r2SCAN+rVV10 predicts that AgAs2AuCs4 (space group C2/m) has a volume of 35.3 Å³ per atom. DFT-r2SCAN predicts that Fe2Ir5Ru2 (space group C2/m) has a volume of 13.6 Å³ per atom. DFT-r2SCAN gives Cu6FeSe8Ti (space group P-42m) a volume of 21.8 Å³ per atom. DFT-r2SCAN predicts that B14BeSc (space group Imma) has a volume of 7.4 Å³ per atom. DFT-r2SCAN gives InScZn (space group P6_3mc) a volume of 20.1 Å³ per atom. DFT-r2SCAN predicts that Zn2PdO4 (space group P4122) has a volume of 10.9 Å³ per atom. DFT-r2SCAN gives HfNiSb (space group P-6m2) a volume of 18.2 Å³ per atom. DFT-r2SCAN gives CrSn3V12 (space group Pmmm) a volume of 14.7 Å³ per atom. DFT-r2SCAN gives CoCuGeRh (space group F-43m) a volume of 12.5 Å³ per atom. r2SCAN+rVV10 gives Ba2GeS5Sc (space group Cmc2_1) a volume of 25.3 Å³ per atom. DFT-r2SCAN predicts that Ag2Al2GeS6 (space group C2/m) has a volume of 20.3 Å³ per atom. DFT-r2SCAN predicts that Mg2PPd2Pt4 (space group I4/mmm) has a volume of 16.1 Å³ per atom.